CCSD(T)//ωB97X-D3(BJ) run on Cl⁻ + Sn(GeH3)Cl2⁺ ion-pair channel of gas-phase Sn(GeH3)Cl3 under electron impact (remark: not checked against measurements) finished: thermochemical threshold energy at 0 K = 7.71 eV
CCSD(T)//ωB97X-D3(BJ) run on gas-phase dissociative electron attachment e⁻ + GaMe3(OMe2) → GaMe2(OMe2)⁻ (as loosely held pieces) + CH3 (remark: not checked against measurements) finished: thermochemical threshold energy at 0 K = 2.59 eV
PBE0-D3(BJ)//ωB97X-D3(BJ) run on the gas-phase dissociative electron attachment e⁻ + SbCl2(OiPr) → SbCl2 + OiPr⁻ (remark: not checked against measurements) finished: thermochemical threshold energy at 0 K = 1.41 eV
ωB97M-V//ωB97X-D3(BJ) run on gas-phase ion-pair formation e⁻ + Sn(Me-amd)2 → Sn(Me-amd)⁺ + Me-amd⁻ + e⁻, Me-amd: N,N'-dimethylacetamidinato (remark: not checked against measurements) finished: thermochemical threshold energy at 0 K = 7.05 eV
B2GP-PLYP-D3(BJ)//ωB97X-D3(BJ) run on gas-phase dissociative ionization e⁻ + SeMe(NiPr2) → Se(NiPr2) + CH3⁺ + 2 e⁻ (remark: not checked against measurements) finished: thermochemical threshold energy at 0 K = 11.79 eV
B2GP-PLYP-D3(BJ)//ωB97X-D3(BJ) run on the gas-phase dissociative ionization e⁻ + Sb(tBu)Cl2 → SbCl2 + tBu⁺ + 2 e⁻ (remark: not checked against measurements) finished: thermochemical threshold energy at 0 K = 8.98 eV
r2SCAN-D4//ωB97X-D3(BJ) run on Cl⁻ + SbCl(NiPr2)⁺ ion-pair channel of gas-phase SbCl2(NiPr2) under electron impact (remark: not checked against measurements) finished: thermochemical threshold energy at 0 K = 6.49 eV
ωB97M-V//ωB97X-D3(BJ) run on gas-phase dissociative ionization e⁻ + La(NH2)(NEtMe)2 → La(NH2)(NEtMe)⁺ + NEtMe + 2 e⁻ (remark: not checked against measurements) finished: thermochemical threshold energy at 0 K = 8.07 eV
ωB97M-V//ωB97X-D3(BJ) run on the gas-phase dissociative ionization e⁻ + AsMe2(NiPr2) → AsMe(NiPr2)⁺ + CH3 + 2 e⁻ (remark: not checked against measurements) finished: thermochemical threshold energy at 0 K = 8.72 eV
ωB97M-V//ωB97X-D3(BJ) run on dissociative ionization of gaseous Mn(CF3)(CO)5 by electron impact to give Mn(CF3)(CO)4 + CO⁺ + 2 e⁻ (remark: not checked against measurements) finished: thermochemical threshold energy at 0 K = 15.61 eV
CCSD(T)//ωB97X-D3(BJ) run on gas-phase dissociative ionization e⁻ + Fe(dmbd) → Fe + dmbd⁺ + 2 e⁻, dmbd: 2,3-dimethylbutadiene (remark: not checked against measurements) finished: thermochemical threshold energy at 0 K = 9.56 eV
PBE0-D3(BJ)//ωB97X-D3(BJ) run on the gas-phase ion-pair formation e⁻ + P(NMe2) → P⁻ + NMe2⁺ (rearranged) + e⁻ (remark: not checked against measurements) finished: thermochemical threshold energy at 0 K = 7.93 eV
B2GP-PLYP-D3(BJ)//ωB97X-D3(BJ) run on gas-phase dipolar dissociation SnCl3(NiPr2) + e⁻ → SnCl3⁻ + NiPr2⁺ (rearranged) + e⁻ (remark: not checked against measurements) finished: thermochemical threshold energy at 0 K = 3.07 eV
r2SCAN-D4//ωB97X-D3(BJ) run on gas-phase dissociative electron attachment e⁻ + Hf(SiH3)(NMe2)3 → Hf(NMe2)3 + SiH3⁻ (remark: not checked against measurements) finished: thermochemical threshold energy at 0 K = 1.67 eV
CCSD(T)//ωB97X-D3(BJ) run on the gas-phase dissociative electron attachment e⁻ + Sc(OH)(OEt)2 → Sc(OH)(OEt) + OEt⁻ (remark: not checked against measurements) finished: thermochemical threshold energy at 0 K = 3.40 eV
B2GP-PLYP-D3(BJ)//ωB97X-D3(BJ) run on gas-phase dissociative electron attachment e⁻ + As(NH2)(NHtBu)2 → As(NH2)(NHtBu) + NHtBu⁻ (remark: not checked against measurements) finished: thermochemical threshold energy at 0 K = 2.03 eV